1. α-Al₂O₃, Fe substituting for Al (Fe_Al), charge -2, spin 3/2, about C3 symmetry, nucleus: Al with 6 O at 1.77 to 2.03 Å, 3.1 Å from the atom with the most spin, mean of 3 alike: HSE06 quadrupole coupling constant CQ(²⁷Al) -6.36 MHz, quadrupole asymmetry parameter 0.47, ∫(ρ↑ − ρ↓) dV over the atom's Voronoi cell 0.000 electrons